Simulation summary

We ran r2SCAN on Be3In2O4 in Pca21 and found that its net moment is 0.00 μB/atom.
We ran r2SCAN+rVV10 on a (001) slab of CaHg3As6O18Br2 in P-1 and found that its ionization energy is 7.81 eV.
When LiAlH4 in Pbcn is calculated with r2SCAN (remark: the crystal is unstable), the energy to give off H2 is 0.01 eV per molecule.
When GaN in Pnma (spin-restricted) is calculated with r2SCAN, the calculated least direct gap is 2.14 eV. When GaN (P63mc) is measured, the band gap is 3.5 eV (bulk).